NaReO$_3$(100) slab (space group P2$_1$/m) by DFT-r2SCAN -> work function 1.60 eV